Simulation summary

Formula, Symmetry, Case, Theory, Relative energy vs. the P-4m2 ordering with 44% heteroatomic pairs [meV atom⁻¹]
In3P2As, No. 115, "P-4m2 site ordering, fraction of unlike pairs = 22%", PBEsol, -0.474